Computed values

Q: What does rev-vdW-DF2 give for CH3NCH adsorbed on Al/Rh-terminated RhAl(110) (remark: this method missed its lab check)?
A: The E_f [CH4(g)/NH3(g)/H2(g) reference] is 1.92 eV.

Q: What does rev-vdW-DF2 give for the CH2C(O)CHCC(C)CC adsorbate on Ru(10-11) (remark: this method missed its lab check)?
A: The E_f [CH4(g)/H2O(g)/H2(g) reference] is 8.49 eV.

Task: estimate the r2SCAN result for F_O in low-density a-InGaZnO4 (4.75 g/cm³) (in place of an O atom that was bonded to Ga at 1.86 and 1.89 Å and In at 2.23 Å, Fermi level at the bottom of the conduction band, with 1/2 F2 and 1/2 O2 as references) (remark: a learned potential made the glass; not checked against measurements; one site in one model).
Answer: formation energy at charge +1 -0.82 eV and formation energy at charge -1 0.27 eV

Task: estimate the optB88-vdW//rev-vdW-DF2 result for the BHCl adsorbate on Rh(111) (remark: the same calculation in rev-vdW-DF2 missed its lab check).
Answer: E_f [BH3(g)/HCl(g)/H2(g) reference] -2.38 eV

Task: estimate the HSE06 (relaxed in HSE06) result for a molecule of H2 occupying an interstice in an amorphous oxide of In and Ga in the atomic ratio 1:2 (relative to H2 in the gas phase, Fermi level at the CBM, averaged over positions next to voids) (remark: a learned potential made the glass; not checked against measurements).
Answer: defect formation energy for undissociated H2 at charge 0 0.35 eV

Task: estimate the r2SCAN+rVV10//rev-vdW-DF2 result for CH3CH2CH2CH adsorbed on the Si-terminated TiSi(210) surface (b < c < a) (remark: the same calculation in rev-vdW-DF2 missed its lab check).
Answer: energy of formation from CH4(g) and H2(g) 2.43 eV

Task: estimate the RPBE//rev-vdW-DF2 result for Al(CH3)2Cl2 adsorbed on Al-terminated θ-CuAl2(001) (remark: the same calculation in rev-vdW-DF2 missed its lab check; some starts fell apart, so it may be short-lived).
Answer: formation energy ΔE_f with respect to solid aluminum and gaseous CH4, HCl and H2 -1.55 eV

Q: What does r2SCAN+rVV10//rev-vdW-DF2 give for the CH2CHCHCHCHCH ring adsorbed on Mo(111) (remark: the same calculation in rev-vdW-DF2 missed its lab check)?
A: The energy of formation from CH4(g) and H2(g) is 5.05 eV.

Task: estimate the r2SCAN+rVV10//rev-vdW-DF2 result for CF3C(O)CC(CF)O adsorbed on Cu(111) (remark: the same calculation in rev-vdW-DF2 missed its lab check).
Answer: formation energy referenced to gas-phase H2O, CH4, HF and H2 11.36 eV

Task: estimate the optB88-vdW//rev-vdW-DF2 result for Ir(MeCp) adsorbed on Ir(211) (remark: the same calculation in rev-vdW-DF2 missed its lab check).
Answer: formation energy (reference species: Ir(s), CH4(g), H2(g)) 4.11 eV

Task: estimate the rev-vdW-DF2 result for Al(CH2CHCH2)(N(CH3)2) on the Al/Ir-terminated IrAl(110) surface (remark: this method missed its lab check).
Answer: formation energy ΔE_f with respect to solid aluminum and gaseous CH4, NH3 and H2 1.94 eV

Task: estimate the RPBE//rev-vdW-DF2 result for Mo(N(CH3)2)3 adsorbed on a (110)-oriented, silicon-terminated Mo5Si3 substrate (remark: the same calculation in rev-vdW-DF2 missed its lab check).
Answer: formation energy ΔE_f with respect to solid molybdenum and gaseous CH4, NH3 and H2 8.29 eV

Q: What does optB88-vdW//rev-vdW-DF2 give for Mo(cyclo[CCHCHCHCHCH]) adsorbed on Mo/N-terminated β-Mo2N(001) (remark: the same calculation in rev-vdW-DF2 missed its lab check)?
A: The formation energy (reference species: Mo(s), CH4(g), H2(g)) is 6.49 eV.

Task: estimate the RPBE//rev-vdW-DF2 result for atomic Mo adsorbed on Si-terminated tetragonal MoSi2(112) precovered with 12.1 F per nm² (1.24 nm² cell) (remark: the same calculation in rev-vdW-DF2 missed its lab check on clean surfaces; the surface itself rearranges; an adsorbed atom has sunk below the surface; may include a further rebuilding of the surface).
Answer: formation energy with respect to Mo(s) 1.09 eV and adsorption energy penalty vs. the clean surface (positive = weaker binding) 0.61 eV

Q: What does r2SCAN+rVV10//rev-vdW-DF2 give for CHCC adsorbed on the (111) facet of CoSi2 with Si as the terminating layer (remark: the same calculation in rev-vdW-DF2 missed its lab check)?
A: The energy of formation from CH4(g) and H2(g) is 5.43 eV.

Q: What does DD-PBE0 give for N occupying the oxygen site in amorphous 1:1:4 In-Ga-Zn oxide (in place of an O atom that was bonded to Zn at 1.90 and 1.91 Å and In at 2.07 Å, Fermi level at the bottom of the conduction band, with 1/2 N2 and 1/2 O2 as references) (remark: a learned potential made the glass; not checked against measurements, and a related check on crystals missed; one site in one model; may include the glass's own relaxation; includes a lasting rearrangement of the glass)?
A: The formation energy at charge +1 is 6.09 eV.